{"formula": "monoclinic zirconia", "sg": "P21/c", "case": "substitutional Re impurity at the Zr site (Re_{Zr}), total magnetic moment 1 μB for q = -2 and 0 μB for q = -3", "xc": "DD-r²SCAN", "remark": "one charge is never the lowest (negative U); the spin is unsure; such values missed their lab check", "vertical optical ionization energy, electron to the conduction band, initial charge state -3 [eV]": 1.77}
{"formula": "diamond cubic silicon", "sg": "Fd-3m", "case": "Ga–C defect pair (Ga_{Si}–C_{i}), N↑ − N↓ equivalent to 1 μB at q = 0 and 0 μB at q = -1, higher-lying local minimum at q = -1", "xc": "DFT (r2SCAN)", "remark": "such energies were too low in their lab check", "vertical optical ionization energy, electron to the conduction band, initial charge state -1 [eV]": 0.07, "vertical optical emission energy, defect to valence band, charge -1 before capture [eV]": 0.71}
{"formula": "β-silicon nitride", "sg": "P63/m", "case": "Ge–vacancy defect pair (Ge_{Si}–V_{N}), N site type: 3 × Si at mean 1.74 Å, spin polarization 1 μB at q = -2 and 0 μB at q = -3, metastable minimum used for q = -3", "xc": "DFT (r2SCAN)", "remark": "such energies were too low in their lab check", "vertical optical ionization energy, electron to the conduction band, initial charge state -3 [eV]": 1.78, "vertical optical emission energy, defect to valence band, charge -3 before capture [eV]": 3.21}
{"formula": "α-Al2O3", "sg": "R-3c", "case": "interstitial Rh, net spin 0 μB at charge -1 and 1 μB at charge -2", "xc": "HISS", "remark": "the same atoms are lower as another defect; such values missed their lab check", "vertical optical ionization energy, electron to the conduction band, initial charge state -2 [eV]": 2.81, "vertical optical emission energy, defect to valence band, charge -2 before capture [eV]": 6.64}
{"formula": "hexagonal La2O3", "sg": "P-3m1", "case": "Al on La's site, net spin 1 μB at charge +1 and 0 μB at charge 0", "xc": "hybrid DFT (HSE06)", "remark": "the host also self-traps holes; such energies were too low in their lab check", "vertical hole photoionization energy of the defect in charge state +1 [eV]": 1.88}
{"formula": "m-hafnium oxide", "case": "B in an interstitial position (B_{i}), N↑ − N↓ equivalent to 0 μB at q = +3 and 1 μB at q = +2, higher-lying local minimum at q = +2", "xc": "hybrid DFT (HSE06)", "remark": "one charge is never the lowest (negative U); such energies were too low in their lab check", "vertical optical ionization energy, electron to the conduction band, initial charge state +2 [eV]": 1.85}
{"formula": "InGaZnO4 (IGZO)", "sg": "P2/m", "case": "substitutional Re impurity at the Ga site (Re_{Ga}), ordered cations, spin moment of 2 μB in the +2 charge state and 3 μB in the +1 charge state", "xc": "DFT (r2SCAN)", "remark": "one charge would lose its carrier to a band; such energies were too low in their lab check", "vertical optical ionization energy, electron to the conduction band, initial charge state +1 [eV]": 1.13, "vertical optical emission energy, defect to valence band, charge +1 before capture [eV]": 0.66}
{"formula": "bixbyite indium oxide", "sg": "Ia-3", "case": "vacancy–H defect pair (V_{O}–H_{i}), total magnetic moment 0 μB for q = +3 and 1 μB for q = +2", "xc": "HISS", "remark": "one charge is never the lowest (negative U); the pair isn't bound at some charges; such values missed their lab check", "vertical optical ionization energy, electron to the conduction band, initial charge state +2 [eV]": 1.37}
{"formula": "alpha-quartz silica", "sg": "P3221", "case": "substitutional Re impurity at the Si site (Re_{Si}), N↑ − N↓ equivalent to 4 μB at q = -1 and 3 μB at q = -2, higher-lying local minimum at q = -2", "xc": "DFT (r2SCAN)", "remark": "the spin is unsure; a lower electronic state was found; such energies were too low in their lab check", "vertical optical ionization energy, electron to the conduction band, initial charge state -2 [eV]": 3.08, "vertical optical emission energy, defect to valence band, charge -2 before capture [eV]": 3.52}
{"formula": "β-gallium oxide", "case": "substitutional Te impurity at the O site (Te_{O}), O site, CN = 3 (Ga), d_avg = 1.91 Å, M = 1 μB (q = +5), 0 μB (q = +4)", "xc": "HISS", "remark": "it has rearranged away from the named sites; one charge is never the lowest (negative U); the same atoms are lower as another defect; an unsure charge correction; the host also self-traps holes; such values missed their lab check", "vertical hole photoionization energy of the defect in charge state +5 [eV]": 3.02}
{"formula": "wurtzite gallium nitride", "case": "substitutional F impurity at the N site (F_{N}), total magnetic moment 0 μB for q = +2 and 1 μB for q = +1", "xc": "DD-r²SCAN", "remark": "one charge is never the lowest (negative U); such values missed their lab check", "vertical optical ionization energy, electron to the conduction band, initial charge state +1 [eV]": 1.90, "vertical optical emission energy, defect to valence band, charge +1 before capture [eV]": 1.79}
{"formula": "4H-silicon carbide", "case": "Si self-interstitial (Si_{i}), total magnetic moment 1 μB for q = -1 and 0 μB for q = -2", "xc": "hybrid DFT (HSE06)", "remark": "one charge is never the lowest (negative U); such energies were too low in their lab check", "vertical optical ionization energy, electron to the conduction band, initial charge state -2 [eV]": 0.74, "vertical optical emission energy, defect to valence band, charge -2 before capture [eV]": 2.40}
{"formula": "CuAu-I ordered InGaAs2", "case": "antisite Ga on the As sublattice (Ga_{As}), total magnetic moment 0 μB for q = 0 and 1 μB for q = -1", "xc": "HISS", "remark": "such values missed their lab check", "vertical optical ionization energy, electron to the conduction band, initial charge state -1 [eV]": 0.50, "vertical optical emission energy, defect to valence band, charge -1 before capture [eV]": 0.44}
{"formula": "wurtzite zinc oxide", "case": "vacancy–H defect pair (V_{O}–H_{i}), N↑ − N↓ equivalent to 0 μB at q = +3 and 1 μB at q = +2, higher-lying local minimum at q = +2", "xc": "DD-r²SCAN", "remark": "one charge is never the lowest (negative U); the pair isn't bound at some charges; such values missed their lab check", "vertical optical ionization energy, electron to the conduction band, initial charge state +2 [eV]": 2.29, "vertical optical emission energy, defect to valence band, charge +2 before capture [eV]": 1.06}